First-principles data

SiC (P$\bar{6}$m2), at 4 GPa / r²SCAN0 / computed smallest direct gap 3.496 eV [observed: SiC (3C, F-43m) at ambient pressure: smallest direct gap 6.0 eV (298 K)]